First-principles data

In3GaO6 in R32, +2.25% biaxial strain in the (10-10) plane | rSCAN | CBM effective mass: 0.19 m0
gamma-SnF2 in P41212, +1.5% uniaxial strain along [001] | DFT-PBEsol | CBM effective mass: 0.66 m0
cubic CsSnBr$_{3}$ in Pm$\bar{3}$m, at 0.5 GPa | PBE+D3 | CBM effective mass: 0.10 m0
tetragonal SnMgS$_{2}$ (tin magnesium sulfide) in P4mm | DFT (LDA) | CBM effective mass: 0.35 m0
trigonal WMoSSe$_{3}$ in P3m1, +2% uniaxial strain along [11-20], other dimensions held | PBE+D3(BJ) | CBM effective mass: 0.73 m0
cubic CdZnAl$_{4}$O$_{8}$ (cadmium zinc aluminum oxide) in F$\bar{4}$3m, +4.5% uniaxial strain along [110], other dimensions held | DFT (LDA) | CBM effective mass: 0.29 m0
tetragonal CuH$_{2}$N in I$\bar{4}$, at 2 GPa | optB88-vdW | CBM effective mass: 1.55 m0
tetragonal BaCdAsF in P4/nmm | DFT-PBEsol | CBM effective mass: 0.24 m0
monoclinic Bi$_{2}$Sc$_{4}$SeTe$_{8}$ in Cm | PBE+D3(BJ) (remark: doubtful) | CBM effective mass: 0.43 m0
GaAlSb2 in R3m, -4.5% uniaxial strain along [11-20] | GLLB-SC (remark: doubtful) | CBM effective mass: 0.18 m0
rhombohedral Sc$_{2}$BiAlO$_{6}$ (scandium bismuth aluminum oxide) in R3 | DFT-PBEsol | CBM effective mass: 0.78 m0
cubic Cs$_{3}$LuBr$_{6}$ (cesium lutetium bromide) in Fm$\bar{3}$m | DFT-PBEsol | CBM effective mass: 0.37 m0
monoclinic CaCH$_{2}$O$_{3}$Cl in C2/m | DFT-r2SCAN (remark: doubtful) | CBM effective mass: 3.46 m0
α-cristobalite GaPO$_{4}$, -0.8% uniaxial strain along [010] | DFT-PBEsol | CBM effective mass: 0.54 m0
GeSe, sheet, +1.5% uniaxial strain along a shortest lattice vector | revTPSS | CBM effective mass: 0.18 m0
Cu2InAlO4 in C2/m | DFT-PBEsol | CBM effective mass: 0.53 m0